HfO₂ [Pca2₁, #29], complex of an O monovacancy and a Si-on-Hf substitution, charge -1, spin 1/2, on the O site with 3 Hf at a mean 2.10 Å, about C1 symmetry, nucleus: O with 3 Hf at 2.02 to 2.09 Å, 3.05 Å from the atom with the most spin; DD-PBE0 on HSE06 geometries (remark: the electron may be partly the host's own); ¹⁷O isotropic hyperfine coupling constant: -13.0 MHz; electron–nuclear dipolar coupling constant T for ¹⁷O (A∥ = A_iso + 2T): -1.47 MHz; site spin magnetisation (Voronoi-cell integration): 0.024 electrons
corundum (Al₂O₃), complex of a native O interstitial and a Si-on-Al substitution, charge 0, spin 1/2, about C1 symmetry, nucleus: O with 4 Al at 1.86 to 1.98 Å, 4.04 Å from the atom with the most spin; PBEsol on HSE06 geometries (remark: this charge is never the stable one); ¹⁷O isotropic hyperfine coupling constant: -20.2 MHz; electron–nuclear dipolar coupling constant T for ¹⁷O (A∥ = A_iso + 2T): -6.35 MHz; oxygen-17 quadrupole coupling constant (QCC): 1.91 MHz; site spin magnetisation (Voronoi-cell integration): 0.037 electrons
monoclinic ZrO₂, Ni-on-Zr substitution, charge +1, spin 1/2, about C1 symmetry, nucleus: O with 3 Zr at 2.05 to 2.19 Å, 2.83 Å from the atom with the most spin; PBEsol on HSE06 geometries (remark: a lower, rearranged state exists); ¹⁷O isotropic hyperfine coupling constant: -4.08 MHz; electron–nuclear dipolar coupling constant T for ¹⁷O (A∥ = A_iso + 2T): -8.40 MHz; oxygen-17 quadrupole coupling constant (QCC): 0.82 MHz; site spin magnetisation (Voronoi-cell integration): 0.053 electrons
cubic Y₂O₃, Si-on-Y substitution, charge +2, spin 1/2, on the Y site with 6 O at a mean 2.28 Å, about C1 symmetry, nucleus: O with 3 Y at 2.23 to 2.34 Å, with the most spin; DD-PBE0 on HSE06 geometries; ¹⁷O isotropic hyperfine coupling constant: -44.5 MHz; electron–nuclear dipolar coupling constant T for ¹⁷O (A∥ = A_iso + 2T): -124 MHz; oxygen-17 quadrupole coupling constant (QCC): -14.8 MHz; site spin magnetisation (Voronoi-cell integration): 0.840 electrons
β-Ga₂O₃ [C2/m, #12], Ir-on-Ga substitution, charge +1, spin 1/2, on the Ga site with 6 O at a mean 2.00 Å, about Cs symmetry, nucleus: O with 3 Ga at 1.91 to 2.14 Å and 1 Ir at 1.99 Å, 1.99 Å from the atom with the most spin; r²SCAN on HSE06 geometries (remark: in a test radical the isotropic part was over 25% off the all-electron value); ¹⁷O isotropic hyperfine coupling constant: -4.52 MHz; electron–nuclear dipolar coupling constant T for ¹⁷O (A∥ = A_iso + 2T): -5.66 MHz
ordered Hf₀.₅Zr₀.₅O₂ [Pc, #7], complex of a W-on-Hf substitution and a N-on-O substitution, polar orthorhombic phase, Hf and Zr in alternate (001) planes, charge 0, spin 1/2, on the O site with 2 Hf and 1 Zr at a mean 2.11 Å, about C1 symmetry, nucleus: O with 1 W at 2.09 Å, 2 Zr at 2.14 to 2.28 Å and 1 Hf at 2.38 Å, 2.09 Å from the atom with the most spin; PBEsol on HSE06 geometries; ¹⁷O isotropic hyperfine coupling constant: -0.62 MHz; electron–nuclear dipolar coupling constant T for ¹⁷O (A∥ = A_iso + 2T): -3.95 MHz; oxygen-17 quadrupole coupling constant (QCC): -2.09 MHz; site spin magnetisation (Voronoi-cell integration): 0.033 electrons
hexagonal La₂O₃ [P3̄m1, #164], complex of a La monovacancy and a Ge-on-La substitution, charge -1, spin 1/2, about C1 symmetry, nucleus: O with 1 Ge at 1.76 Å and 3 La at 2.56 to 2.95 Å, 2.66 Å from the atom with the most spin; DD-PBE0 on HSE06 geometries (remark: this charge is never the stable one); ¹⁷O isotropic hyperfine coupling constant: -17.5 MHz; electron–nuclear dipolar coupling constant T for ¹⁷O (A∥ = A_iso + 2T): -14.7 MHz; oxygen-17 quadrupole coupling constant (QCC): -5.64 MHz; site spin magnetisation (Voronoi-cell integration): 0.084 electrons
B1 MgO, complex of an O monovacancy and a Sc-on-Mg substitution, charge 0, spin 1/2, about C2v symmetry, nucleus: O with 6 Mg at 2.09 to 2.13 Å, 3.61 Å from the atom with the most spin, mean of 4 alike; PBEsol on HSE06 geometries; ¹⁷O isotropic hyperfine coupling constant: -14.2 MHz; electron–nuclear dipolar coupling constant T for ¹⁷O (A∥ = A_iso + 2T): -1.32 MHz; oxygen-17 quadrupole coupling constant (QCC): -0.09 MHz; site spin magnetisation (Voronoi-cell integration): 0.011 electrons
hafnon (HfSiO₄), complex of a Hf monovacancy and a F-on-O substitution, charge 0, spin 1/2, about C1 symmetry, nucleus: O with 1 Si at 1.63 Å and 2 Hf at 2.11 to 2.28 Å, 2.82 Å from the atom with the most spin; r²SCAN on HSE06 geometries (remark: this charge is never the stable one; in a test radical the isotropic part was over 25% off the all-electron value); ¹⁷O isotropic hyperfine coupling constant: -5.31 MHz; electron–nuclear dipolar coupling constant T for ¹⁷O (A∥ = A_iso + 2T): -5.18 MHz
InGaZnO₄ [P2/m, #10], Os-on-Ga substitution, Ga and Zn ordered in rows, charge 0, spin 3/2, about Cs symmetry, nucleus: O with 2 Ga at 1.87 to 2.14 Å and 2 Zn at 1.98 Å, 3.63 Å from the atom with the most spin; DD-PBE0 on HSE06 geometries; ¹⁷O isotropic hyperfine coupling constant: -6.63 MHz; electron–nuclear dipolar coupling constant T for ¹⁷O (A∥ = A_iso + 2T): -0.83 MHz; oxygen-17 quadrupole coupling constant (QCC): -2.47 MHz; site spin magnetisation (Voronoi-cell integration): 0.017 electrons
α-quartz SiO2 [P3221], S on O's site next to interstitial O, charge +1, spin 1/2, about C1 symmetry, nucleus: O with 2 Si at 1.62 Å, 3.07 Å from the atom with the most spin; PBEsol on HSE06 geometries; ¹⁷O isotropic hyperfine coupling constant: -12.6 MHz; electron–nuclear dipolar coupling constant T for ¹⁷O (A∥ = A_iso + 2T): -3.88 MHz; oxygen-17 quadrupole coupling constant (QCC): -4.93 MHz; site spin magnetisation (Voronoi-cell integration): 0.029 electrons
rutile TiO2 [P42/mnm], Os on Ti's site, charge -1, spin 1/2, about C2h symmetry, nucleus: O with 2 Ti at 1.89 to 1.95 Å and 1 Os at 2.02 Å, 2.02 Å from the atom with the most spin, mean of 2 alike; r²SCAN on HSE06 geometries (remark: in a test radical the isotropic part was over 25% off the all-electron value); ¹⁷O isotropic hyperfine coupling constant: -6.26 MHz; electron–nuclear dipolar coupling constant T for ¹⁷O (A∥ = A_iso + 2T): -6.70 MHz
bixbyite In₂O₃ [Ia3̄, #206], complex of a Sn-on-In substitution and a N-on-O substitution, charge +1, spin 1/2, on the In site with 6 O at a mean 2.18 Å, about C1 symmetry, nucleus: O with 4 In at 2.10 to 2.24 Å, 2.92 Å from the atom with the most spin; PBEsol on HSE06 geometries; ¹⁷O isotropic hyperfine coupling constant: -3.12 MHz; electron–nuclear dipolar coupling constant T for ¹⁷O (A∥ = A_iso + 2T): -8.03 MHz; oxygen-17 quadrupole coupling constant (QCC): -2.40 MHz; site spin magnetisation (Voronoi-cell integration): 0.046 electrons
rutile GeO₂ [P4₂/mnm, #136], complex of an O monovacancy and a Si-on-Ge substitution, charge +1, spin 1/2, about C2v symmetry, nucleus: O with 3 Ge at 1.88 to 1.90 Å, 1.9 Å from the atom with the most spin, mean of 4 alike; PBEsol on HSE06 geometries (remark: this charge is never the stable one); ¹⁷O isotropic hyperfine coupling constant: -45.7 MHz; electron–nuclear dipolar coupling constant T for ¹⁷O (A∥ = A_iso + 2T): -5.01 MHz; oxygen-17 quadrupole coupling constant (QCC): 7.79 MHz; site spin magnetisation (Voronoi-cell integration): 0.039 electrons
zircon (ZrSiO₄), complex of an O monovacancy and an O monovacancy, charge +1, spin 1/2, about C2v symmetry, nucleus: O with 1 Si at 1.65 Å and 2 Zr at 2.15 to 2.29 Å, 1.65 Å from the atom with the most spin, mean of 2 alike; DD-PBE0 on HSE06 geometries; ¹⁷O isotropic hyperfine coupling constant: -2.03 MHz; electron–nuclear dipolar coupling constant T for ¹⁷O (A∥ = A_iso + 2T): -4.64 MHz; oxygen-17 quadrupole coupling constant (QCC): -2.59 MHz; site spin magnetisation (Voronoi-cell integration): 0.028 electrons
h-BN [P63/mmc], O on N's site next to Si on B's site, at the measured lattice, charge -1, spin 1/2, about C1 symmetry, nucleus: O with 2 B at 1.39 to 1.40 Å, part of the defect, 2.37 Å from the atom with the most spin; HSE06 (remark: this charge is never the stable one); ¹⁷O isotropic hyperfine coupling constant: -80.2 MHz; electron–nuclear dipolar coupling constant T for ¹⁷O (A∥ = A_iso + 2T): -9.43 MHz; oxygen-17 quadrupole coupling constant (QCC): -5.53 MHz; quadrupolar asymmetry parameter η_Q: 0.66; site spin magnetisation (Voronoi-cell integration): 0.079 electrons; s-projected spin magnetization within the atom's PAW sphere: 0.008 electrons
antiferrodistortive SrTiO₃, Tc-on-Ti substitution, charge 0, spin 3/2, about C1 symmetry, nucleus: O with 2 Ti at 1.90 to 2.01 Å and 2 Sr at 2.67 to 2.70 Å, 4.3 Å from the atom with the most spin, mean of 4 alike; HSE06 (remark: some of the distortion may be the host's own); ¹⁷O isotropic hyperfine coupling constant: -0.18 MHz; electron–nuclear dipolar coupling constant T for ¹⁷O (A∥ = A_iso + 2T): -0.33 MHz; oxygen-17 quadrupole coupling constant (QCC): -1.09 MHz; quadrupolar asymmetry parameter η_Q: 0.09; site spin magnetisation (Voronoi-cell integration): 0.004 electrons; atomic p spin population ρ_p (PAW sphere): 0.003 electrons